Computed values

Cd5ZnTeS3Se2 in Cm was studied in HISS+SOC (remark: doubtful: it includes the strain energy of another functional's geometry), where its energy relative to the composition-weighted average of Cd$_5$ZnS$_4$Se$_2$ and Cd$_5$ZnTe$_4$Se$_2$ in their Cm forms equals 26.35 meV per atom.